DFT results

Within MACE-MPA-0 (machine-learned potential), IrCoSrGe₂ (space group F222, no. 22) is found to have an average volume per atom of 18.9 A^3/atom.
Within GGA-PBEsol, AlAuMgCa (space group C2/m, no. 12) is found to have a density of states within about 0.2 eV of the Fermi energy of 0.439 states/eV per atom.
Within BEEF-vdW, zinc at the gold position (Zn_Au) in Cu₃Au₂Pt₂ (space group P1̄, no. 2) (1 in 8) is found to have a density of states within about 0.4 eV of the Fermi energy of 0.403 states/eV per atom.
Within r²SCAN, a neutral zirconium-on-hafnium antisite (Zr_Hf) in ZrHfCS (space group R3m, no. 160) (28-atom cell) is found to have a mean radial displacement of the defect's first coordination shell (positive outward) of 0.023 angstrom and a maximum host-atom displacement Δr_max of 0.023 angstrom.